Calculated properties

orthorhombic CaMgHfGe2 in Cmmm, orthorhombic, +1% biaxial strain in the (001) plane / DFT-PBEsol / longest distance from Ca to its first shell of neighbours 3.269 Å / strain normal to the (001) plane -0.849 %